First-principles data

r2SCAN+rVV10 predicts that a MoSeS/PdSe2 heterobilayer has an areal binding energy of 16.0 meV/Å^2, a vdW gap width of 3.27 angstrom and a potential step due to the interface dipole of 0.0626 eV.
r2SCAN+rVV10 with HSE06 band edges predicts that ScNiSb(110) covered by RuSb2(010) has a VBM of RuSb2 relative to ScNiSb of -0.595 eV and a CBM of RuSb2 relative to ScNiSb of -0.434 eV.
r2SCAN+rVV10 with HSE06 band edges gives NaInSe2(01-12) covered by InSe(0001) [P6_3/mmc] a VBM of InSe relative to NaInSe2 of 0.833 eV and a CBM of InSe relative to NaInSe2 of 0.174 eV.
r2SCAN+rVV10 predicts that a ZrSe2/HfSeS heterobilayer has an areal binding energy of 13.6 meV/Å^2, a vdW gap width of 3.37 angstrom and a potential step due to the interface dipole of 0.0319 eV.
r2SCAN+rVV10 gives P-6m2 WN(0001) on P-3m1 Tm2O2S(0001) (remark: this method failed a lab check: work of separation) a work of separation W_sep of 1.84 J m-2.
DFT-r2SCAN gives a LaSi contact on InP(001) an areal energy density of the interface of -0.937 J m-2.
r2SCAN+rVV10 predicts that the Pt(111)/GeF2(101) interface has a minimum interfacial distance of 2.31 angstrom and an interface dipole potential step ΔV of 1.03 eV.
r2SCAN+rVV10 gives the Bi2In4S9(001)/Ge(110) interface a work of separation W_sep of 1.33 J m-2, a minimum interfacial distance of 2.22 angstrom and an interface dipole potential step ΔV of -0.319 eV.